First-principles data

Q: What does SOGGA give for Hg2NI in P63/mmc?
A: The mean atomic volume is 28 Å3/atom.

Q: What does DFT (PBEsol) give for Ni5Co6 in C2/m?
A: The mean atomic volume is 10 Å3/atom.

Task: estimate the MACE-MPA-0 (machine-learned potential) result for Sc3O (scandium oxide) in No. 167.
Answer: mean atomic volume 18 Å3/atom

Task: estimate the rVV10 result for BiSiTe3 in No. 162.
Answer: mean atomic volume 34 Å3/atom

Task: estimate the hybrid DFT (HSE06) result for Ge3O8Zr in No. 3.
Answer: mean atomic volume 10 Å3/atom

Task: estimate the DFT (PBEsol) result for Zn2Ge2Sb3P in C2.
Answer: mean atomic volume 26 Å3/atom

Task: estimate the DFT (PBEsol) result for Li4BaBi2 in C2/m.
Answer: mean atomic volume 25 Å3/atom

Task: estimate the DFT (PBEsol) result for Mg2SSeTe6Zn6 in No. 8.
Answer: mean atomic volume 27 Å3/atom